Simulation summary

Crystal  System  Functional  Silicon–bromine bond length [Å]  Silicon–silicon distance [Å]
gaseous Si2Br6  name: hexabromodisilane  ωB97X-D3(BJ)  2.188  2.303